Computed values

crystal; system; theory; remark; result
gas-phase abstraction reaction of H atoms with AlH(CH3)2 to give AlH(CH2)(CH3) and H2; -; ωB97M-V//ωB97X-D3(BJ); -; "reaction enthalpy at 298 K -20.7 kJ/mol; Gibbs energy of reaction at 100 °C and 1 bar -25.9 kJ/mol; Gibbs energy of reaction at 200 °C and 1 bar -27.9 kJ/mol; Gibbs energy of reaction at 300 °C and 1 bar -30.1 kJ/mol; Gibbs energy of reaction at 400 °C and 1 bar -32.3 kJ/mol"
gas-phase reaction Al(N(CH3)2)2(hfac) → Al(N(CH3)2)(hfac) + N(CH3)2; hfac: hexafluoroacetylacetonate; r²SCAN+rVV10//PBE0-D3(BJ); not checked against measurements; reaction enthalpy at 298 K 271.8 kJ/mol
gas-phase reaction Sn(OiPr)2 → SnH(OiPr) + Me2CO; -; r²SCAN-D4//PBE0-D3(BJ); not checked against measurements; reaction enthalpy at 298 K 142.1 kJ/mol
gas-phase ligand exchange Nb((CH3)3CN)(N(CH3)2)3 + SiH2Cl2 → Nb((CH3)3CN)(N(CH3)2)2Cl + SiH2ClN(CH3)2; -; PBE0-D3(BJ)//ωB97X-D3(BJ); not checked against measurements; reaction enthalpy at 298 K -78.9 kJ/mol
the gas-phase reaction HCHO → HCO + H; -; r²SCAN+rVV10//PBE0-D3(BJ); not checked against measurements; reaction enthalpy at 298 K 351.6 kJ/mol
gas-phase reaction Al(EtCp) → AlH + cyclo[C(CHCH3)CHCHCHCH]; -; PBE0-D3(BJ); not checked against measurements; "reaction enthalpy at 298 K 302.8 kJ/mol; reaction entropy at 298 K and 1 bar 155 J/(mol K)"
gas-phase reaction MoOCl2 → MoCl2 + O; -; optB88-vdW//PBE0-D3(BJ); not checked against measurements; reaction enthalpy at 298 K 710.9 kJ/mol
the gas-phase reaction HfI4 + Si(CH3)(OSiH3)3 → Hf(CH3)I3 + SiI(OSiH3)3; "second reactant: a molecular model of a methyl; surface modeled: a low-k organosilicate"; ωB97M-V//ωB97X-D3(BJ); not checked against measurements; "reaction enthalpy at 298 K 100.0 kJ/mol; Gibbs energy of reaction at 100 °C and 1 bar 86.8 kJ/mol; Gibbs energy of reaction at 200 °C and 1 bar 83.1 kJ/mol; Gibbs energy of reaction at 300 °C and 1 bar 79.4 kJ/mol; Gibbs energy of reaction at 400 °C and 1 bar 75.5 kJ/mol"
gas-phase reaction Al(NHtBu)3 → Al(NH2)(NHtBu)2 + Me2C=CH2; -; ωB97M-V//PBE0-D3(BJ); not checked against measurements; "reaction enthalpy at 298 K 54.4 kJ/mol; Gibbs energy of reaction at 298 K and 1 bar -6 kJ/mol; Gibbs energy of reaction at 500 K and 1 bar -50 kJ/mol; Gibbs energy of reaction at 700 K and 1 bar -94 kJ/mol"
homogeneous gas-phase protolytic reaction between In(CH3)3 and HCOOH producing In(HCOO)(CH3)2 and CH4; -; PBE0-D3(BJ)//ωB97X-D3(BJ); -; reaction enthalpy at 298 K -156.6 kJ/mol
gas-phase reaction SiCl3OH → SiCl2OH + Cl; -; optB88-vdW//PBE0-D3(BJ); not checked against measurements; reaction enthalpy at 298 K 441.5 kJ/mol
gas-phase reaction Si2Cl6 + HF → Si(SiCl3)FCl2 + HCl; -; CCSD(T)//PBE0-D3(BJ); -; reaction enthalpy at 298 K -44.5 kJ/mol